Calculated properties

With HSE06, we obtain for missing O atom near the interface of amorphous La$_{2}$O$_{3}$ with amorphous SiO$_{2}$ (z = 6.1 Å into a-La$_{2}$O$_{3}$ (z = 0 at interface 1), bonding neighbors: 4 La) (remark: one site in one model; the glass itself may hold the carrier; includes a wider rearrangement of the stack; this method missed its lab check; includes rebonding) a vertical trap level E$_{T}$ − E$_{V}$(a-La$_{2}$O$_{3}$) for charge -1 → 0 of 3.31 eV, an ionic relaxation energy in charge state 0 after a vertical transition from charge state -1 of 0.63 eV and a total mass-weighted displacement, 0/-1 of 7.8 amu^½ Å.